DFT results

Calculations on sulfur on the arsenic site (SAs) (site 2 of 3) in CuSn$_{2}$As$_{3}$ (Cc, no. 9) (on 1 of 18 sublattice sites) with r2SCAN yield a substitutional energy of 0.24 eV.